single Br atom adsorbed on a suspended h-BN monolayer; HSE06 (remark: such values missed their lab check); (+/0) level relative to the valence band maximum -0.36 eV; (+1/0) charge transition level relative to the vacuum level -6.93 eV; (0/−) level relative to the valence band maximum 2.58 eV; (0/-1) charge transition level relative to the vacuum level -3.99 eV
interstitial O in amorphous In-Zn oxide (In:Zn = 1:3), at a site where it rests at charge 0 as a peroxide ion, with O bonded to Zn at 1.95 Å, In at 2.21 Å, and O bonded to Zn at 1.95 Å, Zn at 2.06 Å; HSE06 (remark: a learned potential made the glass; not checked against measurements, and a related check on crystals missed; one site in one model; includes a lasting rearrangement of the glass); (0/2−) level relative to the valence band maximum 1.75 eV